First-principles data

According to HSE06@PBE, ordered In0.4Ga0.4Al0.2As (Cm, no. 8) (+1.5% uniaxial strain along [001], other dimensions held) has a calculated smallest direct gap of 0.750 eV.
At the WC level, Tl3AsSe3 (R3m, no. 160) shows a mean electron mass of 0.23 m_e.
According to LDA, Pb4S2TeSe (Pm) (remark: doubtful: it includes the strain energy of another functional's geometry) has an energy of formation of -0.4 eV/atom.
According to PBEsol, YScGaN3 (P3m1) (+2% uniaxial strain along [11-20], other dimensions held) has a hole mass (harmonic mean over directions) of 0.606 m_e, an energy relative to the unstrained cell of 4.681 meV/atom and a uniaxial stress, positive in tension of 6.486 GPa.
At the PBEsol level, Ga2NP (P3m1, no. 156) (P3m1 order with 38% unlike pairs) shows a calculated band gap of 0.0 eV.
Experiment gives LiBr (Fm-3m) a bulk modulus of 23.8 GPa. At the PBEsol level, rock-salt LiBr (Fm-3m) shows a bulk modulus of 29 GPa.
According to PBEsol, NiZn5O6 (P3m1) has a volume of 12 Å³/atom.
According to SevenNet-0 (machine-learned potential), rutile VO2 (P42/mnm, no. 136) (+2.4% uniaxial strain along [001], other dimensions held) has an energy relative to the unstrained cell of 6.304 meV/atom and a uniaxial stress, positive in tension of 5.757 GPa.
According to LDA, SrCaC2O6 (Pmc21) has a calculated smallest direct gap of 4.686 eV.
At the LDA level, CrTiCN (P4/mmm, no. 123) shows a net moment of 0.0 μB/atom.
According to LDA, ordered Ge0.5Si0.5O2 (Fmmm, no. 69) has a calculated band gap of 4.0 eV.
According to MACE-MPA-0 (machine-learned potential), LiCaPb2 (F-43m, no. 216) has a lowest optical phonon at the zone centre (negative if imaginary) of 60.31 cm⁻¹.
According to PBE, GaAl3PAs3 (R3m) (+2% biaxial strain in the (0001) plane, other dimensions held) has a calculated band gap of 1.0 eV.
According to PBEsol, HfCd2 (P63/mmc) (+2% biaxial strain in the (0001) plane) has a volume of 21 Å³/atom.
According to PBEsol, wurtzite CdS (P63mc, no. 186) (+2.4% biaxial strain in the (0001) plane) has an energy relative to the unstrained cell of 7.674 meV/atom and a mean in-plane stress, positive in tension of 2.188 GPa.
According to PBE, a nanosheet of AgBP2S6 (+1.5% biaxial strain in its plane) has a mean distance to the nearest neighbour of 2.054 Å, a height between the outermost atoms of 3.554 Å, a shortest distance from P to its first shell of neighbours of 1.979 Å and a longest distance from P to its first shell of neighbours of 2.205 Å.